Computed values

formula  case  method  remark  Bader charge of Mo (ground state) [e]  Bader charge of Mo (with the core hole, counting its charge) [e]  range of the initial-state Mo 3d5/2 shifts over the like atoms (highest less lowest) [eV]
bare Mo(110)  surface Mo atom (bonded to 10 Mo, and to N of the adsorbate; level with the adsorbate-free surface's top heavy atom; one of 3 alike) beside intact adsorbed N2O, coverage 0.89 per nm²  r²SCAN on r²SCAN+rVV10 geometries  at best metastable, as a reacted form is lower  0.27  -0.15  0.22